DFT results

Calculations on Ba3Sr5 (Cmmm) with DFT-r2SCAN (remark: metallic, and in good metals electrons carry most of the heat) yield a ratio of bulk modulus to shear modulus of 2.20, a vl of 2.41 km/s, a transverse elastic wave velocity vt of 1.28 km/s, a mean acoustic wave velocity of 1.43 km/s, a Debye characteristic temperature of 108 K and a glass limit of κ_lat of 0.18 W/m·K. Calculations on MgHfRhIn (No. 99) with DFT-r2SCAN yield a Hf 5d electron count per atom (filled states) of 3.0, an occupied Hf 5d band center relative to the Fermi level of -2.70 eV, a Rh 4d electron count per atom (filled states) of 8.5, an occupied Rh 4d band center relative to the Fermi level of -3.12 eV, an In 5s electron count per atom (filled states) of 1.2 and an occupied In 5s band center relative to the Fermi level of -6.11 eV. With DFT-r2SCAN, we obtain for FePS (P21/c) an elastic stiffness constant C46 of -24.8 GPa. Calculations on Li4FeSnO6 (No. 5) with r2SCAN+U yield a ΔE to next VB (same spin) of 0.87 eV. With DFT-HSE06, we obtain for K3Na3VCl8 (R-3m) a size of the largest magnetic moment inside any vanadium atomic sphere of 2.54 μB. With DFT-r2SCAN, we obtain for Y2PtGe (No. 11) a volume-normalized absorption cross section of a small nanosphere in water (400–700 nm) of 20 μm²/μm³ and a volume-normalized absorption cross section of a small nanosphere in water (700–1350 nm) of 4.8 μm²/μm³. With r2SCAN+U shifted to the HSE06 gap, we obtain for CsMn(CO3)2 (P-1) a photon energy at which the direct absorption coefficient reaches 1 μm⁻¹ of 3.06 eV, a calculated excess of the optical onset over the energy gap of 0.10 eV, a photon energy at which the direct absorption coefficient reaches 10 μm⁻¹ of 3.52 eV, a 589 nm absorption coefficient due to k-conserving transitions of 0.00 per μm and a limiting efficiency of a 0.5-micrometre-thick solar cell based on the direct absorption spectrum of 2.9 %. Calculations on Na2BeGeS4 (No. 82) with DFT-r2SCAN yield a basal-plane hole effective mass of 1.2 m₀ and a c-axis hole effective mass of 0.51 m₀. With DFT-r2SCAN, we obtain for Ba2PrRuO6 (No. 12) an effective mass of electrons normal to the (100) plane of 0.60 m₀, an effective electron mass in the c direction of 1.2 m₀ and an electron effective mass along b of 1.2 m₀. With DFT-r2SCAN, we obtain for Sc6Rh2Ag (No. 71) a CIE L* of 78, a CIELAB a* (+ red, − green) of 0.00, a b* of 6 and a C* value in CIELAB color space of 6. Calculations on K3Ge(OH)S3·H2O (No. 2) with DFT-r2SCAN yield an energy offset between the first and second valence bands of 0.04 eV. Calculations on Na2SeS (P-6m2) with DFT-r2SCAN yield an average Bader volume per Na atom of 9.7 Å³, an average Bader volume per Se atom of 39.6 Å³ and an average Bader volume per S atom of 35.5 Å³. Calculations on Sc4NiRu3 (No. 123) with DFT-r2SCAN yield a Sc-site Vzz of 0.69 ×10²¹ V/m², an electric field gradient asymmetry η at the scandium nucleus of 0.84, an absolute value of the nuclear quadrupole coupling constant of scandium of 3.69 MHz and a Sc NQR frequency ν_NQR (highest line) of 0.731 MHz. Calculations on NbTeSe (No. 160) with DFT-HSE06 yield a size of the largest magnetic moment inside any niobium atomic sphere of 0.60 μB. Calculations on Tl2Mn2Br7 (P-1) with r2SCAN+U+rVV10 yield a Tl 6s electron count per atom (filled states) of 1.8, an occupied Tl 6s band center relative to the valence band maximum of -4.17 eV, a Tl 6p electron count per atom (filled states) of 0.9, a Mn 3d electron count per atom (filled states) of 5.2, an occupied Mn 3d band center relative to the valence band maximum of -3.73 eV and a Br 4p electron count per atom (filled states) of 5.5. Calculations on Mo2OF8 (No. 12) with r2SCAN+U+rVV10 yield an electron effective mass along a direction 7° from [001] of 0.84 m₀ and a me* (7° from a*) of 7.1 m₀.